Simulation summary

Formula & Case & Theory & Remark & C_Q(¹⁷O) [MHz] & Asymmetry ηQ of the quadrupole coupling tensor \\
\hline
amorphous InGaZnO4 of low density (5.53 g/cm³) & O atom (bonded to 2 Ga and 1 Zn at 1.82 to 1.91 Å), defect-free, quenched sample 2 & r²SCAN & such values missed their lab check; a learned potential made the glass & 4.93 & 0.44 \\